First-principles data

[r2SCAN+rVV10] methylated amorphous SiO2 (a model of SiOCH), with 2.8 Si-CH3 and 1.4 OH per nm², carrying the product of O-H* + Ru(C6H6)(chd) → O-Ru(C6H6)(chd·H)*, reaction Ru(C6H6)(chd·H)* + H2 → RuH(C6H6)(chd·H)* + H* (with that H on an atom that held the fragment), 1.45 nm² cell (remark: not checked against measurements; a lower path may exist; one patch of a glass that a learned potential made; the slab may have a lower form): surface reaction barrier starting from the adsorbed state = 1.29 eV, transition-state energy relative to the separated reactants = 1.23 eV
[HSE06-D3(BJ)//r2SCAN+rVV10] Si(111) with one F bonded to every outermost Si atom, etch step (*Si)SiF3 + F2(g) → *SiF + SiF4(g) (F2 breaking the last Si-Si back bond; once the site has reacted with 2 F2), 1.15 nm² cell (remark: r2SCAN+rVV10 missed its lab check on barriers; a higher saddle may lie on the way; a lower path may exist; an adsorbed atom starts beneath the surface; other bonds change too; the etchant has already bound at the start; the saddle may be that of another motion): activation energy from an intermediate = 1.57 eV, transition-state energy relative to the separated reactants = 0.24 eV
[optB88-vdW//r2SCAN+rVV10] amorphous Si3N4 with 4.3 NH2 and 4.3 NH per nm², reaction N-H* + Hf(OtBu)4 → N-Hf(OtBu)3* + tBuOH (Hf(OtBu)4 = tetrakis(tert-butoxo)hafnium) at a full inhibitor layer of acetylacetone (enol) (bound by Hacac + NH2* → C5H7O2* + NH3; 3.4 per nm²), 1.16 nm² cell (remark: not checked against measurements; crowded by its periodic images; from a constrained structure, not a true saddle; its edge-sharing tetrahedra may be unusually reactive; one patch of a glass that a learned potential made; other bonds change too; the slab has a lower form): surface reaction barrier starting from the adsorbed state = 8.16 eV